At the r2SCAN meta-GGA level, Al-site Zn (site 1 of 3) in Al3 Ga1 O6 in No. 146 (1/12 substitution) shows a net spin magnetization integrated over the cell of 1 μB and a largest local magnetic moment (spin contribution) of 0.122 μB.
At the GGA-PBEsol level, N-site S (site 3 of 4) in Ge3 N4 in No. 159 (1/16 substitution) shows a net spin magnetization integrated over the cell of 0.926 μB and a largest local magnetic moment (spin contribution) of 0.125 μB.
At the GGA-PBE level, a neutral Bi antisite on the Te site (next to 4 Bi and 2 Sb) in a sheet of Bi1 Sb1 Se2 Te1 (calculated in a cell of 20 atoms) shows a net spin magnetization integrated over the cell of 0.993 μB and a largest local magnetic moment (spin contribution) of 0.149 μB.
At the PBE+D3(BJ) level, Mo-site Fe (site 1 of 3) in Mo2 S3 Se1 in No. 187 (1/12 substitution) shows a net spin magnetization integrated over the cell of 2 μB and a largest local magnetic moment (spin contribution) of 1.320 μB.
At the DFT-LDA level, a neutral Ga-site vacancy (next to 1 Ga and 3 S) in Ga2 S1 Se1 in No. 187 (calculated in a cell of 32 atoms) (remark: doubtful: the moment doesn't fit the electron count, so bands are partly filled on this k-mesh) shows a net spin magnetization integrated over the cell of 0.555 μB and a largest local magnetic moment (spin contribution) of 0.067 μB.
According to GGA-PBE, a neutral interstitial H atom in Pt1 S1 Se1 in No. 156 (calculated in a cell of 24 atoms) (remark: doubtful) has a net spin magnetization integrated over the cell of 0.000 μB and a largest local magnetic moment (spin contribution) of 0.000 μB.
According to HSE06 hybrid DFT, Mn substituting for V in CrVO3 in R3c (1 in 8) has a net spin magnetization integrated over the cell of 6 μB and a largest local magnetic moment (spin contribution) of 3.796 μB.
At the GGA-PBEsol level, a neutral Al-site vacancy (site 1 of 2) in thiogallate-type CdAl2S4 (calculated in a cell of 35 atoms) shows a net spin magnetization integrated over the cell of 0.999 μB and a largest local magnetic moment (spin contribution) of 0.123 μB.
At the GGA-PBEsol level, N-site C (site 4 of 6) in Al1 In1 N2 in No. 8 (1/18 substitution) shows a net spin magnetization integrated over the cell of 1 μB and a largest local magnetic moment (spin contribution) of 0.297 μB.
At the DFT-LDA level, C substituting for N (site 3 of 3) in Sc4AlN5 in R-3m (1 in 20) (remark: doubtful) shows a net spin magnetization integrated over the cell of 0.063 μB and a largest local magnetic moment (spin contribution) of 0.022 μB.
At the GGA-PBE level, N substituting for O (site 2 of 3) in Ta2O5 in Cmmm (10% N) shows a net spin magnetization integrated over the cell of 0.999 μB and a largest local magnetic moment (spin contribution) of 0.457 μB.
At the GGA-PBEsol level, a neutral Al vacancy (site 2 of 2) in In2GaAl3P6 in Cm (36-atom cell) (remark: doubtful: the moment doesn't fit the electron count, so bands are partly filled on this k-mesh) shows a net spin magnetization integrated over the cell of 1.111 μB and a largest local magnetic moment (spin contribution) of 0.416 μB.
According to vdW-DF-cx, S-site As in Li4 S1 Se1 in No. 166 (25% As doping) has a net spin magnetization integrated over the cell of 1 μB and a largest local magnetic moment (spin contribution) of 0.303 μB.
According to r2SCAN meta-GGA, O-site P (1-fold site) in C1 O4 Si1 in No. 109 (1/16 substitution) has a net spin magnetization integrated over the cell of 1 μB and a largest local magnetic moment (spin contribution) of 0.274 μB.
At the GGA-PBE level, In-site Cd (site 1 of 4) in Ga1 In2 N3 in No. 156 (6.25% Cd doping) (remark: doubtful: the moment doesn't fit the electron count, so bands are partly filled on this k-mesh) shows a net spin magnetization integrated over the cell of 0.707 μB and a largest local magnetic moment (spin contribution) of 0.128 μB.
At the GGA-PBEsol level, O-site F (site 5 of 8) in Hf1 O8 Ti3 in No. 6 (1/16 substitution) (remark: doubtful: the moment doesn't fit the electron count, so bands are partly filled on this k-mesh) shows a net spin magnetization integrated over the cell of 0.767 μB and a largest local magnetic moment (spin contribution) of 0.246 μB.
At the GGA-PBEsol level, a neutral interstitial F atom in Cd1 Mg1 O3 Zn1 in No. 11 (calculated in a cell of 24 atoms) (remark: doubtful: the cell, or its vacuum, may be too small for this result) shows a net spin magnetization integrated over the cell of 0.500 μB and a largest local magnetic moment (spin contribution) of 0.206 μB.
At the GGA-PBE level, a neutral Cl-site vacancy (next to 4 K and 2 Na) in Cl2 K1 Na1 in No. 123 (calculated in a cell of 32 atoms) shows a net spin magnetization integrated over the cell of 0.999 μB and a largest local magnetic moment (spin contribution) of 0.015 μB.
At the GGA-PBEsol level, Ti-site Ru in Al2 O6 Ti1 V1 in No. 148 (1/4 substitution) shows a net spin magnetization integrated over the cell of 10 μB and a largest local magnetic moment (spin contribution) of 2.114 μB.
At the DFT-LDA level, a neutral N self-interstitial in Ge1 N8 Si5 in No. 6 (calculated in a cell of 42 atoms) shows a net spin magnetization integrated over the cell of 1 μB and a largest local magnetic moment (spin contribution) of 0.467 μB.
At the PBE+D3(BJ) level, a neutral H interstitial in ZrHfS2Se2 in P-3m1 (24-atom cell) (remark: doubtful: the moment doesn't fit the electron count, so bands are partly filled on this k-mesh) shows a net spin magnetization integrated over the cell of 0.556 μB and a largest local magnetic moment (spin contribution) of 0.080 μB.
At the GGA-PBEsol level, a neutral Te vacancy (site 4 of 5) in SnGeSb2Te5 in Cm (36-atom cell) (remark: doubtful) shows a net spin magnetization integrated over the cell of 0.484 μB and a largest local magnetic moment (spin contribution) of 0.090 μB.
According to r2SCAN meta-GGA, P-site Si in Hf1 N3 P1 in No. 38 (1/6 substitution) (remark: doubtful: the moment doesn't fit the electron count, so bands are partly filled on this k-mesh) has a net spin magnetization integrated over the cell of 0.617 μB and a largest local magnetic moment (spin contribution) of 0.037 μB.
At the GGA-PBE level, W-site Ta in Li2 O6 Ti1 W1 in No. 146 (1/4 substitution) (remark: doubtful) shows a net spin magnetization integrated over the cell of 0.004 μB and a largest local magnetic moment (spin contribution) of 0.000 μB.
According to r2SCAN meta-GGA, S-site As (next to 1 Be and 3 Zn) in Be1 Mg2 S5 Zn2 in No. 160 (1/20 substitution) (remark: doubtful: the moment doesn't fit the electron count, so bands are partly filled on this k-mesh) has a net spin magnetization integrated over the cell of 0.778 μB and a largest local magnetic moment (spin contribution) of 0.148 μB.
At the DFT-LDA level, C substituting for N (site 2 of 4) in Mg2GeSiN4 in Pc (1 in 16) shows a net spin magnetization integrated over the cell of 1 μB and a largest local magnetic moment (spin contribution) of 0.313 μB.
According to revPBE, V substituting for Si (next to 4 C) in SiC in Amm2 (under +3% of biaxial strain in the (001) plane (on the ordered crystal's own axes), 1 in 16) has a net spin magnetization integrated over the cell of 1 μB and a largest local magnetic moment (spin contribution) of 0.971 μB.
At the GGA-PBEsol level, Li-site Mn (site 1 of 2) in β-Li3PO4 (8.33% Mn doping) shows a net spin magnetization integrated over the cell of 4.031 μB and a largest local magnetic moment (spin contribution) of 3.694 μB.
At the vdW-DF2 level, a neutral Al-site vacancy (site 2 of 8) in Al8 As1 P7 in No. 160 (calculated in a cell of 48 atoms) (remark: doubtful: the moment doesn't fit the electron count, so bands are partly filled on this k-mesh) shows a net spin magnetization integrated over the cell of 1.25 μB and a largest local magnetic moment (spin contribution) of 0.587 μB.
At the GGA-PBEsol level, N-site S (site 1 of 2) in β-Si3N4 (1/24 substitution) shows a net spin magnetization integrated over the cell of 1 μB and a largest local magnetic moment (spin contribution) of 0.026 μB.
At the vdW-DF-cx level, Zn substituting for Mn in NaMnO2 in P2/c (1 in 8) shows a net spin magnetization integrated over the cell of 3 μB and a largest local magnetic moment (spin contribution) of 3.519 μB.
According to HSE06 hybrid DFT, Zn-site Al (4-fold site) in ordered inverse spinel Zn2TiO4 (1/8 substitution) (remark: doubtful) has a net spin magnetization integrated over the cell of 0.998 μB and a largest local magnetic moment (spin contribution) of 0.439 μB.